First-principles data

Within r2SCAN, interstitial He in CaMgSi2O6 [P1] is found to have a single-atom helium binding energy in the host of -0.63 eV, a ΔV on adding one He atom of 2.8 Å3 and a difference in total cell magnetic moment (with minus without one interstitial He atom) of 0.00 Bohr magnetons.